First-principles data

Formula	Space group	Case	Method	Spectral width of the emission at room temperature (e⁻ capture, initial q = +1) [eV]
ordered AlSb0.125As0.875	#216	ruthenium-for-aluminum substitution (RuAl), ordered alloy, 16e, local environment 3As+1Sb, average bond 2.49 Å	DFT-HSE06	0.25